We ran DFT-PBEsol on PtPdNi2Ge4 (Pm, #6) and found that its average volume per atom is 14.6 A^3/atom.